First-principles data

compound & system & method & remark & result \\
\hline
reaction Hf(NH3)CpCl3* → HfCpCl3* + NH3* on Hf/N-terminated HfN(100) & - & harmonic transition-state theory on RPBE//rev-vdW-DF2 & an adsorbate's ring lies on the surface, and has nearly left its metal; the barrier may be far too high, as the path may not begin at the reactant's lowest pose & log10 of the forward rate coefficient in s⁻¹ at 200 °C 5.0; log10 of the forward rate coefficient in s⁻¹ at 300 °C 6.4; log10 of the forward rate coefficient in s⁻¹ at 400 °C 7.4 \\
α-cristobalite SiO2(101) with 4.9 single silanols per nm² & band of the symmetric C-H stretch of CH3 bonded to Hf (one mode per cell) at the reacting site after the step O-H* + Hf(MeCp)2Me(OMe) → O-Hf(MeCp)Me(OMe)* + MeCpH, 1.6 nm² cell & DFT-PBEsol & such values missed their lab check in r2SCAN+rVV10; the product may have lower forms & band position (harmonic approximation) 2919 cm⁻¹ \\
bare Cu(111) & Al atom (bonded to 3 H and N, and to 3 Cu of the surface) of intact adsorbed AlH3(NMe3), coverage 1.14 per nm² & r²SCAN ΔSCF on r²SCAN+rVV10 geometries & not checked against measurements; at best metastable, as a reacted form is lower & core-level Al 2p3/2 binding-energy shift (relative to Al bonded to 3 H and N in gaseous AlH3(NMe3), after adding the adsorbate-free surface's work function) -0.32 eV; initial-state part of the Al 2p3/2 shift (relative to Al bonded to 3 H and N in gaseous AlH3(NMe3), after adding the adsorbate-free surface's work function) 2.54 eV; final-state (screening) part of the Al 2p3/2 shift (relative to Al bonded to 3 H and N in gaseous AlH3(NMe3), after adding the adsorbate-free surface's work function) -2.86 eV \\
amorphous Ga-Zn oxide (Ga:Zn = 1:1) & Zn atom (bonded to 4 O; 3.53 Å from the defect) at interstitial H (charge +1; as a hydroxyl; nearest metals Ga at 2.4 Å, Ga at 2.5 Å, Ga at 2.6 Å, Zn at 2.9 Å and Zn at 3.1 Å) & DFT (r2SCAN) & not checked against measurements; a learned potential made the glass; includes a lasting rearrangement of the glass; without the cell's charged background, about 0.2 eV higher per unit of positive charge; with the core hole its sign may differ & initial-state Zn 1s core-level shift (CLS) from the mean Zn binding energy in the defect-free film 0.12 eV; Zn 1s binding energy shift in the initial-state approximation, relative to the same atom without the defect -0.07 eV \\
amorphous InGaZnO4 (cooled at 3 K/ps) & Zn atom (with a share of the trapped electrons; neighbours O at 1.98, 2.06 and 2.13 Å; nearest metal Ga at 2.44 Å; 1.72 Å from the defect) at an O vacancy holding one H (charge -1; as H on metal; the missing O was bonded to 2 Ga and 2 Zn; nearest metals Ga at 1.6 Å, Zn at 1.7 Å, Zn at 2.0 Å, Ga at 2.5 Å and Zn at 3.4 Å) & DFT (r2SCAN) & a learned potential made the glass; it may ionize in a larger cell; metals trap two of the electrons, and in HSE06 such forms are almost never as stable as charge +1 & Δn$_{s}$ in the atomic sphere relative to the same atom without the defect 0.08 \\
cluster of 3 niobium atoms on hydroxylated monoclinic HfO$_{2}$($\bar{1}$11) with terminal and bridging OH densities of 2.3 and 2.3 per nm² & - & r²SCAN+rVV10 & this method missed its lab check; reactions weren't searched for, so a lower one may exist & energy difference E(surface bonds broken) − E(lowest intact form) -1.64 eV \\
non-crystalline WO$_{3}$ & reaction W-O + H2O → W-OH + H-O of one molecule with one W-O bond, one representative site, d(W–O) = 1.83 Å, ∠W–O–W = 112°, attacked W bound to 6 O, leaving O to 2 W & r²SCAN+rVV10 & a learned potential made the glass; its cells are open ones, with large voids; the attacked bond doesn't fully break & ZPE correction to the TS energy (relative to the gas-phase molecule and the empty glass) -0.01 eV; zero-point energy correction to the reaction energy (relative to the free gas and the empty glass) 0.12 eV \\
reaction Al(CH3)3* → Al(CH3)2* + CH3* on Al/Sc-terminated Al3Sc(111) precovered with 2.5 Me-amd per nm² & 2.03 nm² cell, Me-amd: N,N'-dimethylacetamidinate & optB88-vdW//rev-vdW-DF2 & the same calculation in rev-vdW-DF2 missed its lab check on clean surfaces' barriers; the barrier may be too high, as the path starts above the reactants' lowest state; the surface itself rearranges; the layer rearranges into a higher form than its reference, and a lower one may exist; the clean surface's cell may differ in width & change in transition-state energy from the clean surface, with both energies relative to the gas 0.33 eV \\